First-principles data

crystal & space group & functional & cell volume per atom [A^3/atom] \\
\hline
Br10 Ce6 Ru1 & P-1, no. 2 & r2SCAN+U & 36.0 \\
LaTiNbO6 & C2 & DFT (r2SCAN) & 13.2 \\